Relaxed structures from a DFT study of cleavage through a sheet of Li on Ir sites in the (111) plane of Ir (Fm-3m); 3.91 Li per nm² or 1 per 4 primitive cells of the plane, neutral cell, cut between atomic planes 2.22 Å apart

They can include metastable forms, forms that only their symmetry keeps from distorting, and reference structures, such as a clean host or a free molecule. Many lattices were held, and may come from another functional. Learned potentials proposed many of the starting structures, and made any amorphous part.

A slab (27 Ir and 1 Li atoms), relaxed in r2SCAN with the first 4 atoms held:
28
Lattice="5.4355 0 0 2.7177 4.7073 0 0 0 25.8" pbc="T T F"
Ir 1.359 0.784 12.907
Ir 4.077 0.784 12.907
Ir 2.718 3.138 12.907
Ir 5.436 3.138 12.907
Ir 1.359 0.784 6.301
Ir 4.077 0.786 6.3
Ir 2.72 3.137 6.3
Ir 5.434 3.137 6.3
Ir 2.718 1.569 8.462
Ir 5.435 1.569 8.462
Ir 4.077 3.922 8.462
Ir 6.795 3.922 8.463
Ir 0.002 0.001 10.674
Ir 2.716 0.001 10.674
Ir 1.359 2.351 10.674
Ir 4.077 2.353 10.68
Ir 2.716 1.568 15.136
Ir 5.437 1.568 15.136
Ir 4.077 3.924 15.136
Ir 6.795 3.922 15.104
Ir 0.014 0.007 17.349
Ir 2.704 0.007 17.349
Ir 1.359 2.338 17.349
Ir 4.077 2.353 17.366
Ir 4.077 0.78 19.472
Ir 2.714 3.14 19.472
Ir 5.439 3.14 19.472
Li 1.359 0.784 19.85

A periodic cell of the crystal with a sheet of the guest (Ir27Li), relaxed in r2SCAN:
{"group": "R-3m", "cell": {"a": 5.435, "c": 46.526}, "sites": [["Ir", "6c", 0, 0, 0.1427], ["Ir", "6c", 0, 0, 0.2867], ["Ir", "6c", 0, 0, 0.4287], ["Ir", "9e", 0, 0.5, 0], ["Ir", "18h", 0.0002, 0.5001, 0.1427], ["Ir", "18h", 0.0003, 0.5001, 0.5717], ["Ir", "18h", 0.0007, 0.5003, 0.286], ["Li", "3a", 0, 0, 0]]}
